1. Mo2SeTe3 in P3m1, As substituting for Se, 1 in 4: PET-MAD-S 1.6 (machine-learned potential) (remark: doubtful: it includes the strain energy of another functional's geometry) energy of substitution 0.9 eV
2. AlGaInN3 in Cm: PBE a-axis lattice constant 17.14 Å, length of lattice vector b 3.291 Å, lattice parameter c 5.747 Å
3. molybdenum diboride in P63/mmc, (10-10) facet, 7.6 Å film: PBEsol E_surf 3.1 J m⁻²
4. FeMn in P4/mmm, (110) facet, 5.1 Å film: PBE (remark: doubtful) electron work function 4.8 eV
5. MgCO3 in Pnma, (110) surface, 9.4 Å film: SevenNet-0 (machine-learned potential) E_surf 0.6 J m⁻²
6. ordered Mg0.25Cd0.5Zn0.25Se in I-4, Vac_Cd^{0} defect (site 2 of 2), 32-atom cell, from the pure elements: MACE-MPA-0 (machine-learned potential) formation enthalpy 2.2 eV
7. alpha-cristobalite silicon(IV) oxide, (100) facet, 7.6 Å film: non-SCC DFTB (tight binding) E_surf 0.6 J m⁻²; vs measured: SiO2 (phase not stated): mean surface energy = 0.307 J/m² (silica)
8. Ge4HfSi4V3 in C222: SevenNet-0 (machine-learned potential) volume 15 Å³ per atom
9. InO3Sc in R3c: PBEsol computed band-gap energy 2.6 eV
10. GaIn2P3 in Imm2, (010) facet, 12.1 Å film: PBEsol electron affinity (EA) 3.9 eV
11. As2Fe2K in I4/mmm, Vac_K^{0} defect, 25-atom cell, from the pure elements: PBEsol formation enthalpy 1.6 eV
12. ordered Hf0.25Ti0.25Zr0.5O2 in I-42m, Vac_Zr^{0} defect, 24-atom cell, from the pure elements: SevenNet-l3i5 (machine-learned potential) formation enthalpy 15.5 eV